DFT results

With HSE06, we obtain for LaNiGe₂Sn [I4mm] a near-Fermi-level density of states (DOS, window half-width ≈ 0.2 eV) of 0.209 states/eV per atom.

Calculations on WAu3 [Pmmm] (on the lattice of WPt3) with PET-OMAD-S (machine-learned potential) (remark: without LO-TO splitting) yield a highest phonon wavenumber at q = 0 (without LO–TO splitting) of 206 1/cm.

With HSE06, we obtain for AlAuCaSr [Amm2] (remark: doubtful: it includes the strain energy of another functional's geometry) an E_f of -0.45 eV per atom.

Calculations on HfCoZn [Cmcm] with rMS-RPBEl yield an atomic volume of 14.8 Å³ per atom.

With HSE06, we obtain for Nb4MoSi [Cmmm] a calculated band gap of 0.00 eV.

Calculations on GaAlB3N5 [R3m] with HSEsol yield a calculated band gap of 3.54 eV.

Calculations on In₃IrLa [I4mm] with N12 (remark: without LO-TO splitting) yield a highest phonon wavenumber at q = 0 (without LO–TO splitting) of 193 1/cm.

With rev-vdW-DF2, we obtain for WV₂TiN₄ [P3m1] an E_f of -1.24 eV per atom.

With LDA, we obtain for PbSn2Se3 [C2/m] a calculated band gap of 0.00 eV.

With r2SCAN, we obtain for In2Ga3BP6 [Pmm2] a wavenumber of the lowest-lying optical phonon at the Brillouin zone centre (negative if imaginary) of 52.25 1/cm, an average κL at 300 K of 15.06 W/(m·K) and a mean κ_lat of the monoisotopic crystal at T = 300 K of 15.36 W/(m·K).

With LDA, we obtain for YK₂SbTe₄ [P2/m] an orientationally averaged effective hole mass (harmonic average) of 0.508 mₑ.

With MACE-MPA-0 (machine-learned potential), we obtain for AlCu₂Nb [P4mm] an E_f of -0.17 eV per atom.